First-principles data

With ωB97M-V/SMD//B3LYP-D4, we obtain for F⁻-mediated splitting of SiF3-OSiH3 (SiO2 model cluster) at its Si–O bond under aqueous conditions (plus 6 explicit H2O, etchant conc. 1 M, proceeding associatively) (remark: this method missed its lab check; the change with temperature is unreliable) an effective activation Gibbs energy at 80 °C (maximum rise above the lowest preceding minimum, reactants included) of 30.7 kJ mol⁻¹ and a log10 of the Eyring rate constant per bond (s⁻¹) at 80 °C and 1 M etchant of 8.3.

With ωB97M-V/SMD//B3LYP-D4, we obtain for the aqueous cleavage of the Si-N bond of Si(NHSiH3)2(NH2)-NHSiH3 (a cluster model of silicon nitride) by F⁻ with NH4⁺ (3 further explicit waters, etchant at 1 mol/L, its parts already together, associative path) (remark: this method missed its lab check; the change with temperature is unreliable; probably overstates the barrier, as another protonated group would leave first; ωB97M-V's Si-N barriers are far below those from measured etch rates) an effective activation Gibbs energy at 80 °C (maximum rise above the lowest preceding minimum, reactants included) of 58.8 kJ mol⁻¹ and a log10 k (Eyring, per bond, k in s⁻¹, 80 °C, 1 M preassociated etchant) of 4.2.

Calculations on F⁻-mediated splitting of GaCl2(H2O)-NHGa(OH)2(H2O) (GaN model cluster) at its Ga–N bond under aqueous conditions (explicit solvation by 3 further H2O, 1 mol dm⁻³ etchant, mechanism in which the metal first coordinates the new ligand) with ωB97M-V/SMD//B3LYP-D4 (remark: this method missed its lab check; the change with temperature is unreliable; the metal has fewer neighbors than in many solids, so may react far more easily than its film; the metal may hold too few waters; ωB97M-V's barriers on metals are below measured ones; forms with a further bridge, which can be much lower, were left out) yield an effective activation Gibbs energy at 80 °C (maximum rise above the lowest preceding minimum, reactants included) of 57.7 kJ mol⁻¹ and a log10 of the Eyring rate constant per bond (s⁻¹) at 80 °C and 1 M etchant of 4.3.

Calculations on H3O⁺-assisted hydrolysis of the Ti–N bond of Ti(OH)3-NHTi(OH)3 (a model cluster for the oxidized titanium nitride surface) in water (3 additional explicit water molecules, 1 M etchant, hydrolysis) with ωB97M-V/SMD//B3LYP-D4 (remark: this method missed its lab check; the change with temperature is unreliable; rough, as its top isn't a saddle; the metal has fewer neighbors than in many solids, so may react far more easily than its film; the metal may hold too few waters; ωB97M-V's barriers on metals are below measured ones; forms with a further bridge, which can be much lower, were left out) yield an effective activation Gibbs energy at 80 °C (maximum rise above the lowest preceding minimum, reactants included) of 30.2 kJ mol⁻¹, a log10 of the Eyring rate constant per bond (s⁻¹) at 80 °C and 1 M etchant of 8.4, an effective activation Gibbs energy at 160 °C (maximum rise above the lowest preceding minimum, reactants included) of 30.3 kJ mol⁻¹ and a log10 of the Eyring rate constant per bond (s⁻¹) at 160 °C and 1 M etchant of 9.3.

With ωB97M-V/SMD//B3LYP-D4, we obtain for aqueous peracetic acid–HF oxidation of the Ge–H bond of GeH(SiH3)2–H as a molecular model of SiGe (3 additional explicit water molecules, 1 M preassociated etchant, single-step oxidation) (remark: this method missed its lab check; the change with temperature is unreliable; B3LYP-D4 and ωB97M-V disagree, so the saddle may be misplaced; probably too high, as this functional overestimates saddles with a long O-O bond; ωB97M-V's barriers for Ge and SiGe are far above those from measured etch rates) an effective activation Gibbs energy at 80 °C (maximum rise above the lowest preceding minimum, reactants included) of 136.1 kJ mol⁻¹ and a log10 k (Eyring, per bond, k in s⁻¹, 80 °C, 1 M preassociated etchant) of -7.3.

With ωB97M-V/SMD//B3LYP-D4, we obtain for the H3PO4-aided breaking of the Si-Si bond by H2O under aqueous conditions in silicon modeled as the cluster SiH(SiH3)F-SiH3 (plus 3 explicit H2O, etchant conc. 1 M, proceeding associatively) (remark: this method missed its lab check; the change with temperature is unreliable) an effective activation Gibbs energy at 80 °C (maximum rise above the lowest preceding minimum, reactants included) of 115.1 kJ mol⁻¹, a log10 of the Eyring rate constant per bond (s⁻¹) at 80 °C and 1 M etchant of -4.2, an effective activation Gibbs energy at 160 °C (maximum rise above the lowest preceding minimum, reactants included) of 130.9 kJ mol⁻¹ and a log10 of the Eyring rate constant per bond (s⁻¹) at 160 °C and 1 M etchant of -2.8.

Calculations on aqueous-phase Si–N bond cleavage by H2O in the silicon nitride model cluster Si(NH2)3-NH2 (1 additional explicit water molecule(s), neat water, associative pathway) with ωB97M-V/SMD//B3LYP-D4 (remark: this method missed its lab check; the change with temperature is unreliable; ωB97M-V's Si-N barriers are far below those from measured etch rates) yield an effective activation Gibbs energy at 80 °C (maximum rise above the lowest preceding minimum, reactants included) of 97.8 kJ mol⁻¹, a log₁₀(k_TST/s⁻¹) per bond (pure H₂O, 80 °C) of -1.6, an effective activation Gibbs energy at 160 °C (maximum rise above the lowest preceding minimum, reactants included) of 109.8 kJ mol⁻¹ and a log₁₀(k_TST/s⁻¹) per bond (pure H₂O, 160 °C) of -0.3.

Calculations on the aqueous cleavage of the Si-C bond of Si(OSiH3)2(OH)-CH3 (a cluster model of a low-k organosilicate) by F⁻ with NH4⁺ (3 further explicit waters, etchant at 1 mol/L, its parts already together, direct path with no adduct) with ωB97M-V/SMD//B3LYP-D4 (remark: this method missed its lab check; the change with temperature is unreliable) yield an effective activation Gibbs energy at 80 °C (maximum rise above the lowest preceding minimum, reactants included) of 185.7 kJ mol⁻¹ and a log10 k (Eyring, per bond, k in s⁻¹, 80 °C, 1 M preassociated etchant) of -14.6.

Calculations on the aqueous cleavage of the Si-C bond of SiF3-C≡CH (a cluster model of a low-k film, as made or after a plasma) by water (3 further explicit waters, in pure water, associative path) with ωB97M-V/SMD//B3LYP-D4 (remark: this method missed its lab check; the change with temperature is unreliable) yield an effective activation Gibbs energy at 80 °C (maximum rise above the lowest preceding minimum, reactants included) of 85.8 kJ mol⁻¹, a log₁₀(k_TST/s⁻¹) per bond (pure H₂O, 80 °C) of 0.2, an effective activation Gibbs energy at 160 °C (maximum rise above the lowest preceding minimum, reactants included) of 98.2 kJ mol⁻¹ and a log₁₀(k_TST/s⁻¹) per bond (pure H₂O, 160 °C) of 1.1.

With ωB97M-V/SMD//B3LYP-D4, we obtain for the aqueous cleavage of the Sc-N bond of Sc(OH)2(H2O)-NHSc(OH)2(H2O) (a cluster model of ScN) by H3PO4 (3 further explicit waters, etchant at 1 mol/L, a path on which the metal first binds the new group) (remark: this method missed its lab check; the change with temperature is unreliable; the metal has fewer neighbors than in many solids, so may react far more easily than its film; the metal may hold too few waters; ωB97M-V's barriers on metals are below measured ones; forms with a further bridge, which can be much lower, were left out) an activation free energy at 80 °C (largest rise from the reactants or any earlier minimum, on or off the pathway) of 66.7 kJ mol⁻¹, a log10 of the Eyring rate constant per bond (s⁻¹) at 80 °C and 1 M etchant of 3.0, an activation free energy at 160 °C (largest rise from the reactants or any earlier minimum, on or off the pathway) of 67.2 kJ mol⁻¹ and a log10 of the Eyring rate constant per bond (s⁻¹) at 160 °C and 1 M etchant of 4.8.

Calculations on aqueous-phase scission of the molybdenum–oxygen bond in MoO2(OH)-OMoO2OH (a molecular model for MoO3) by H2SO4 (3 additional explicit water molecules, 1 M preassociated etchant, incoming ligand binds to the metal first) with ωB97M-V/SMD//B3LYP-D4 (remark: this method missed its lab check; the change with temperature is unreliable; the metal has fewer neighbors than in many solids, so may react far more easily than its film; the metal may hold too few waters; ωB97M-V's barriers on metals are below measured ones; forms with a further bridge, which can be much lower, were left out) yield an effective activation Gibbs energy at 80 °C (maximum rise above the lowest preceding minimum, reactants included) of 41.7 kJ mol⁻¹, a log10 k (Eyring, per bond, k in s⁻¹, 80 °C, 1 M preassociated etchant) of 6.7, an effective activation Gibbs energy at 160 °C (maximum rise above the lowest preceding minimum, reactants included) of 59.5 kJ mol⁻¹ and a log10 k (Eyring, per bond, k in s⁻¹, 160 °C, 1 M preassociated etchant) of 5.8.